DFT results

anatase TiO2 (I41/amd) was studied in PBEsol, where its lowest optical phonon at the zone centre (negative if imaginary) equals 134.3 cm⁻¹.

HfZrGe2O8 (Pm, no. 6) was studied in MACE-MPA-0 (machine-learned potential), where its shear modulus (Hill average) equals 94.25 GPa and its Young's modulus (Hill average) equals 243.5 GPa.

Ga3N2As (P3m1, no. 156) (+0.5% (0001) biaxial strain) was studied in PBEsol, where its volume equals 15 Å³/atom.

K6TaNbSe16 (C2, no. 5) (under biaxial strain of +2% in the (001) plane, other dimensions fixed) was studied in SevenNet-0 (machine-learned potential), where its energy relative to the unstrained cell equals 1.477 meV/atom and its mean in-plane stress, positive in tension equals 0.370 GPa.